Compound; Space group; System; Theory; Remark; Result
CsAuCl₂; R-3m, No. 166; Mössbauer signal from 197Au nuclei; r²SCAN+rVV10; -; "quadrupole splitting ΔE_Q of Au -4.37 mm/s; electric field gradient V_zz at Au -41.2 ×10²¹ V/m²; η of the EFG at Au 0.00"
amorphous HfSiO4; -; Ni on Si's site; DFT-HSE06; "this method missed its lab check; a learned potential made the glass; only 3 of 6 sites gave a value; often inside a band"; σ[ε_vert(-2→-3) − E_VBM] over sites 0.32 eV
SnNS; P21/c; electrons; r²SCAN + spin-orbit coupling; -; maximum PF/τ at 600 K with a Seebeck coefficient of at least 100 μV/K in magnitude 58 ×10¹⁰ W/(m K² s)
Zr₂IBr₅; Amm2, No. 38; -; r²SCAN+rVV10 shifted to the HSE06 gap; -; α_direct at λ = 589 nm 21 per μm
Cs₃LiTi₇O₁₆; P1, No. 1; Ba atom occupying a Cs lattice site (BaCs), 1a site, fractional coordinates 0.69, 0.32, 1.02, growth limit where the defect forms most readily; r²SCAN with HSE06 band edges; further charges may be stable; "formation energy in the +1 charge state with the Fermi level at the valence band maximum -2.95 eV; formation energy in the 0 charge state with the Fermi level at the valence band maximum 0.92 eV"
Ni₂Sc₂O₇; Fd-3m, No. 227; missing Ni atom (VNi); r²SCAN with HSE06 band edges; -; number of singly occupied orbitals in the +4 charge state 2
Ba₄PdI₄; C2/m, No. 12; -; r²SCAN+rVV10; -; "density of states at the Fermi level 0.12 per eV per atom; bare linear specific-heat coefficient γ_b 2.52 mJ/(mol K²)"
NbCrMn₄; F-43m, No. 216; -; DFT-r2SCAN; -; paramagnetic Curie temperature θ_p -1820 K